With DFT-PBE, we obtain for Fe6PtPd5 (P4/mmm) (-1.6% uniaxial strain along [100]) (remark: doubtful) a strain energy of 3.080 meV per atom.
With SevenNet-l3i5 (machine-learned potential), we obtain for Sn4CuAu2Co (P2/m) (+1.5% strain applied along the [001] axis) a strain energy of 0.717 meV per atom and a uniaxial stress (tension positive) of 0.737 GPa.
With PET-OMAD-S (machine-learned potential), we obtain for NbTaCN (P4/mmm) (uniaxial [001] strain of +4.5%, laterally clamped) a strain energy of 33.88 meV per atom and a uniaxial stress (tension positive) of 20.32 GPa.
Calculations on half-Heusler NiTiSi (-0.8% strain applied along the [111] axis) with DFT-PBE yield a strain energy of 0.819 meV per atom and a uniaxial stress (tension positive) of -2.049 GPa.
With DFT-PBEsol, we obtain for gallium (Cmce) (-0.5% (100) biaxial strain) (remark: doubtful: the k-mesh, or the interpolation on it, may be too coarse) a strain energy of 0.275 meV per atom and a mean in-plane normal stress in the tension-positive convention of -0.542 GPa.
With MACE-MPA-0 (machine-learned potential), we obtain for NbMnLi2O4 (Imma) (-0.75% (010) biaxial strain) a strain energy of 0.704 meV per atom and a mean in-plane normal stress in the tension-positive convention of -1.435 GPa.
Calculations on HfSnS2Se2 (P3m1) (+1.5% biaxial strain in the (0001) plane) with PBE+D3(BJ) yield a strain energy of 4.639 meV per atom and a mean in-plane normal stress in the tension-positive convention of 2.051 GPa.
Calculations on nevskite (bismuth monoselenide) (P-3m1) (+1.6% (0001) biaxial strain) with PBE+D3(BJ) yield a strain energy of 3.321 meV per atom and a mean in-plane normal stress in the tension-positive convention of 1.191 GPa.
Calculations on GaInO3 (Cm) (uniaxial [010] strain of +2%, laterally clamped) with DFT-r2SCAN (remark: doubtful: it includes the strain energy of another functional's geometry) yield a strain energy of 4.810 meV per atom.
Calculations on GeSi2O6 (C222) (+0.8% (001) biaxial strain) with DFT-PBEsol yield a strain energy of 0.611 meV per atom and a mean in-plane normal stress in the tension-positive convention of 0.928 GPa.
With DFT-PBE, we obtain for IrRu (P-6m2) (-3.6% (0001) biaxial strain) (remark: doubtful) a strain energy of 86.91 meV per atom.
With PET-OMAD-S (machine-learned potential), we obtain for Nb4CN2 (I4/mmm) (-0.75% biaxial strain in the (001) plane) a strain energy of 2.376 meV per atom and a mean in-plane normal stress in the tension-positive convention of -4.327 GPa.
Calculations on Cr3Nb2Hf3N8 (Pm) ((100) biaxial strain, ε∥ = +4.5%, ε⊥ = 0) with CHGNet 0.3.0 (machine-learned potential) yield a strain energy of 46.33 meV per atom and a mean in-plane normal stress in the tension-positive convention of 14.78 GPa.
With DFT-PBE, we obtain for HgSiN2 (P3m1) (+1.2% (11-20) biaxial strain) a strain energy of 3.071 meV per atom and a mean in-plane normal stress in the tension-positive convention of 3.115 GPa.
Calculations on rhombohedral perovskite potassium niobate (+2% (0001) biaxial strain) with DFT-PBE yield a strain energy of 7.305 meV per atom and a mean in-plane normal stress in the tension-positive convention of 4.267 GPa.
With MACE-MPA-0 (machine-learned potential), we obtain for perovskite magnesium metagermanate (Pnma) (-3% strain applied along the [001] axis) a strain energy of 8.060 meV per atom and a uniaxial stress (tension positive) of -9.037 GPa.
Calculations on δ-molybdenum mononitride (P63mc) (-1.5% (0001) biaxial strain) with PET-OMAD-S (machine-learned potential) yield a strain energy of 7.596 meV per atom and a mean in-plane normal stress in the tension-positive convention of -8.474 GPa.
With MEAM (force field), we obtain for Ni6FeMn (P4/mmm) (+2.4% (110) biaxial strain) a strain energy of 12.98 meV per atom and a mean in-plane normal stress in the tension-positive convention of 7.459 GPa.
With rev-vdW-DF2, we obtain for wurtzite aluminum nitride (P63mc) ((0001) biaxial strain, ε∥ = +3.6%, ε⊥ = 0) a strain energy of 39.30 meV per atom and a mean in-plane normal stress in the tension-positive convention of 15.30 GPa.
With DFT-PBEsol, we obtain for ordered In0.5Ga0.25Al0.25As0.75P0.25 (Cm) ((001) biaxial strain, ε∥ = +2.4%, ε⊥ = 0) a strain energy of 12.84 meV per atom and a mean in-plane normal stress in the tension-positive convention of 3.300 GPa.
With PET-MAD-S 1.6 (machine-learned potential), we obtain for YScIn2N4 (Cm) (-2% biaxial strain in the (100) plane) a strain energy of 13.08 meV per atom and a mean in-plane normal stress in the tension-positive convention of -8.419 GPa.
Calculations on BiSb3Te6 (R3m) (-4.5% (0001) biaxial strain) with CHGNet 0.3.0+D3(BJ) (machine-learned potential) yield a strain energy of 6.743 meV per atom and a mean in-plane normal stress in the tension-positive convention of -0.753 GPa.
Calculations on InGa2As3 (I-4m2) (-1.2% biaxial strain in the (001) plane) with GFN1-xTB (tight binding) yield a strain energy of 1.677 meV per atom and a mean in-plane normal stress in the tension-positive convention of -0.926 GPa.
With PBE+SOC, we obtain for a two-dimensional structure of thallium(I) oxide (biaxially strained in plane by -1.5%) a strain energy of 2.217 meV per atom and an avg. in-plane σ2D (tension > 0) of -0.649 N/m.